Calculated properties

* ZrPt8 in I4/mmm, (100) surface plane, 8.4 Å thick film: vdW-DF3-opt1 (remark: doubtful) density of states within about 0.2 eV of the Fermi level 1.241 states/eV per atom